Calculated properties

SnAuSb in C2 was studied in r²SCAN, where its D(E) averaged from about 0.2 eV below to about 0.2 eV above EF equals 0.060 states/eV per atom.

Lu2Ba2O5 in P4/mmm was studied in HSE06, where its calculated direct band gap equals 3.454 eV, its harmonic mean of the directional hole effective masses equals 1.299 m0, its Hill shear modulus equals 26.20 GPa, its Young's modulus (Voigt–Reuss–Hill average) equals 72.48 GPa, its c11 equals 149.4 GPa and its c12 equals 145.5 GPa.

Within r²SCAN, CuAgIn5 in I4mm is found to have a D(E) averaged from about 0.2 eV below to about 0.2 eV above EF of 0.404 states/eV per atom.

Within HSE06, Co3SrO4 in Cmmm is found to have a largest atomic spin magnetic moment of 2.639 μ_B.

Within r²SCAN, NbCa2N3 in C2/c (remark: doubtful) is found to have an electron band mass of 1.08 m0.

C8H18P2O4 in C2/m was studied in r2SCAN+rVV10 (remark: doubtful: the cell isn't fully relaxed), where its formation energy equals -0.40 eV/atom.

C34H24O2 in C2/c was studied in r2SCAN+D4, where its formation energy equals -0.07 eV/atom.

Within PBEsol, InFe7N2 in Fm-3m (remark: without LO-TO splitting) is found to have a highest-frequency Γ mode without LO–TO splitting of 665 1/cm.

Within PBEsol, R-Nb2O5 in C2/m is found to have a harmonic mean of the directional hole effective masses of 1.933 m0.

Sn2AuTe3 in Immm was studied in v2-sregTM, where its D(E) averaged from about 0.2 eV below to about 0.2 eV above EF equals 0.400 states/eV per atom.

Ni4PtMn2Fe in Pmmm was studied in optB86b-vdW (remark: not the ground state), where its magnetization M equals 1.55 μ_B/atom.

AlScMgTe4 in I-4 (+0.5% [110] uniaxial strain) was studied in PBEsol (remark: doubtful), where its harmonic mean of the directional hole effective masses equals 0.976 m0.